Simulation summary

Task: estimate the r²SCAN result for Cr6FeNi intermetallic in #200.
Answer: net moment 0.5 μB per atom

Task: estimate the PBEsol result for a freestanding sheet of VS2 (vanadium sulfide) (uniaxial Δa/a_0 = +0.75%, with a the shortest lattice vector).
Answer: net moment 0.3 μB per atom